DFT results

Task: estimate the r2SCAN+rVV10 result for the reaction N-H* + Ru(EtCp)(dmpd) → N-Ru(dmpd)* + EtCpH (Ru(EtCp)(dmpd) = (2,4-dimethylpentadienyl)(ethylcyclopentadienyl)ruthenium) at a full inhibitor layer of acetylacetone (enol) (bound by Hacac + NH2* → C5H7O2* + NH3; 3.4 per nm²), less one molecule per cell, on amorphous Si<sub>3</sub>N<sub>4</sub> with surface densities of 4.3 NH<sub>2</sub> and 4.3 NH per nm² (supercell area of 1.16 nm²) (remark: a spectator ligand has slipped on or left its metal; one patch of a glass that a learned potential made; the slab has a lower form).
Answer: Bader partial charge on the reacting N atom in the transition-state structure -1.69 e, Bader partial charge on the reacting H atom in the transition-state structure -0.03 e, Bader partial charge on the reacting Ru atom in the transition-state structure 0.90 e and Bader partial charge on the reacting C atom in the transition-state structure -0.08 e